Formula & Space group & System & Functional & Remark & Result \\
\hline
Al$_{2}$Sc$_{6}$O(111) slab & #225 & 15.2 Å film & GGA-PBEsol & - & E$_{surf}$ 1.5 J/m^2 \\
GaYSe$_{2}$(11$\bar{2}$0) slab & #166 & 8.1 Å film & HSE & - & average distance from each atom to its closest neighbor 2.785 Å; film thickness measured between the outermost atomic centers 6.226 Å; minimum distance between any two atoms 2.707 Å \\
La$_{4}$N$_{2}$SSe$_{2}$(010) slab & #12 & 6.0 Å film & GGA-PBEsol & - & ionization potential (IP) 3.2 eV \\
RhTiP & #157 & - & WC & - & density of states within about 0.4 eV of the Fermi energy 0.684 states/eV per atom \\
In2GaBP4 & Pm & neutral P vacancy (site 1 of 4), 32-atom cell, from the pure elements & MS1 & doubtful: it includes the strain energy of another functional's geometry & formation enthalpy 0.4 eV \\
IrSc$_{3}$O$_{6}$ & #148 & neutral vacancy on the Ir sublattice (site 1 of 2), 40-atom cell, from the pure elements & SevenNet-l3i5 (machine-learned potential) & - & formation enthalpy -0.3 eV \\
BiSn$_{2}$SbSe$_{5}$(010) slab & #8 & 5.8 Å film & GGA-PBEsol & - & E$_{surf}$ 0.1 J/m^2 \\
In5Ga3P8 & P1 & Sn substituting for In (site 1 of 5), 1 in 10 & GGA-PBEsol & - & calculated maximum gap around the Fermi energy 0.729 eV; calculated HOMO-LUMO gap 0.000 eV \\
In$_{3}$Cu$_{8}$Mg & #156 & - & GGA-PBEsol & - & density of states within about 0.4 eV of the Fermi energy 0.265 states/eV per atom \\
Co$_{2}$Hf$_{5}$Sb & #69 & neutral antisite Hf on the Co sublattice, 32-atom cell, from the pure elements & MACE-MPA-0 (machine-learned potential) & - & formation enthalpy 2.6 eV \\
PbZn$_{3}$Se$_{4}$ & #221 & - & r²SCAN & - & calculated electronic band gap 0.0 eV \\
ZnHg$_{2}$CdS$_{4}$ & #160 & - & r²SCAN & - & lattice constant a 4.078 Å; length of lattice vector c 40.39 Å \\